Computed values

According to MACE-MPA-0 (machine-learned potential), Nb₂Co₅Ni (Cmmm) has a transverse wave speed c_T in a polycrystalline solid of 3.262 km s⁻¹ and an elastic-constant Debye temperature T_D of 468.5 K.
According to DFT-HSE06, Ta₄WTi (P4/mmm) (remark: doubtful: it includes the strain energy of another functional's geometry) has a formation energy from the elements of 0.0 eV/atom.